Formula, Case, Theory, Remark, Result
Al(CH3CH(CH2)CH3)(iPr-amd) adsorbed on Al-terminated Ni2Al3(10-11), "iPr-amd: N,N'-diisopropylacetamidinate", rev-vdW-DF2, -, longest carbon-nitrogen bond length in the adsorbate 1.57 Å
Cu(dmap)2 adsorbed on Al-terminated θ-CuAl2(001) precovered with 16.4 H per nm², "1.83 nm² cell, dmap: 1-dimethylamino-2-propoxide", rev-vdW-DF2, "the surface itself rearranges; a bond is so stretched that an adsorbate may be little more than its pieces; the layer rearranges into a higher form than its reference, and a lower one may exist; an adsorbed state may be short-lived; it may split as it lands; may include a further rebuilding of the surface", longest carbon-nitrogen bond length in the adsorbate 1.50 Å; internal Cu-N bond length of the adsorbate 2.08 Å